Simulation summary

HSE gives Fe on Ga's site next to Zn on Ga's site in wurtzite GaN (P63mc) (charge -1, spin 5/2, about Cs symmetry, nucleus: Ga with 4 N at 1.91 to 1.96 Å, 3.19 Å from the atom with the most spin, mean of 2 alike) a CQ(⁶⁹Ga) of -11.1 MHz, an electric field gradient asymmetry parameter of 0.10, a net spin within the atom's Voronoi cell of 0.008 electrons, a site-projected net spin of s character (PAW sphere) of 0.002 electrons, a p contribution to the site's PAW-sphere spin magnetisation of 0.004 electrons and an atomic d spin population ρd (PAW sphere) of 0.003 electrons.